{"compound": "titanium tin antimonide TiSnSb", "space_group": "Fddd", "method": "r²SCAN+D3(BJ)-ATM", "DOS near EF (about ±0.4 eV) [states/eV per atom]": 0.575}
{"compound": "Mg4RhCu3", "space_group": "P4/mmm", "system": "neutral Mg-on-Cu antisite (site 3 of 3), 32-atom cell", "method": "vdW-DF2", "DOS near EF (about ±0.4 eV) [states/eV per atom]": 0.394}
{"compound": "intermetallic Au2Cu2Sn", "space_group": "I4mm", "system": "point defect Pd_Au (10-fold site), on 1 of 10 sublattice sites", "method": "r²SCAN+SOC", "DOS near EF (about ±0.4 eV) [states/eV per atom]": 0.310}
{"compound": "TiMo3S6Se2", "space_group": "Pmm2", "system": "neutral Se vacancy, 48-atom cell", "method": "HSE12", "DOS near EF (about ±0.4 eV) [states/eV per atom]": 0.161}